Calculated properties

| crystal | symmetry | case | theory | remark | result |
|---|---|---|---|---|---|
| MnCa$_{2}$Br$_{6}$ | - | neutral point defect Mn$_{\mathrm{Ca}}$ in a sheet, 27-atom cell | GGA-PBEsol | - | net spin magnetization integrated over the cell 20 μ_B; maximum local spin moment 4.507 μ_B |
| orthorhombic CoTeBr | Pmmn | neutral point defect V$_{\mathrm{Br}}$, 24-atom cell | rVV10 | doubtful | net spin magnetization integrated over the cell 0.156 μ_B |
| tetragonal PdPbF$_{4}$ | I4/mcm | point defect Cu$_{\mathrm{Pd}}$, 1 in 4 | PBEsol+U | - | net spin magnetization integrated over the cell 1 μ_B; maximum local spin moment 0.809 μ_B |
| cubic RuCs$_{2}$Cl$_{6}$ | Fm$\bar{3}$m | point defect Sr$_{\mathrm{Cs}}$, 1 in 8 | HSE | - | net spin magnetization integrated over the cell 7 μ_B; maximum local spin moment 1.453 μ_B |
| monoclinic Ca$_{5}$SrSe$_{6}$ | C2/m | point defect As$_{\mathrm{Se}}$ (site 1 of 2), 1 in 18 | r2SCAN+rVV10 | - | net spin magnetization integrated over the cell 1 μ_B |
| ε-FeSi | - | point defect Ir$_{\mathrm{Si}}$, 25% Ir | HLE17 | doubtful: the moment doesn't fit the electron count, so bands are partly filled on this k-mesh | net spin magnetization integrated over the cell 9.344 μ_B; maximum local spin moment 2.425 μ_B |
| monoclinic CrBaSeO$_{6}$ | C2 | neutral point defect Cu$_{\mathrm{i}}$, 27-atom cell | MS0 | doubtful | net spin magnetization integrated over the cell 7 μ_B; maximum local spin moment 2.764 μ_B |
| tetragonal Cu$_{2}$NiPt | I$\bar{4}$m2 | point defect Co$_{\mathrm{Cu}}$ (site 1 of 2), 6.25% Co | r²SCAN | doubtful | net spin magnetization integrated over the cell 8.682 μ_B |
| orthorhombic Ti$_{2}$FeO$_{5}$ | Cmcm | neutral point defect V$_{\mathrm{O}}$ (next to 2 Fe and 2 Ti), 48-atom cell | r2SCAN+rVV10 | - | net spin magnetization integrated over the cell 22 μ_B; maximum local spin moment 3.547 μ_B |
| monoclinic WNiLaNaO$_{6}$ | P2$_{1}$/m | point defect Pb$_{\mathrm{Na}}$, 1 in 4 | r²SCAN | - | net spin magnetization integrated over the cell 7 μ_B; maximum local spin moment 1.621 μ_B |
| C14 Zn$_{2}$Ti | P6$_{3}$/mmc | point defect Ga$_{\mathrm{Zn}}$ (12-fold site), 1 in 24 | GGA-PBEsol | doubtful | net spin magnetization integrated over the cell 12.75 μ_B |
| hexagonal Al$_{2}$BaO$_{4}$ | P6$_{3}$22 | point defect Zr$_{\mathrm{Al}}$, 1 in 12 | r2SCAN+D3(BJ)-ATM | - | net spin magnetization integrated over the cell 1 μ_B; maximum local spin moment 0.064 μ_B |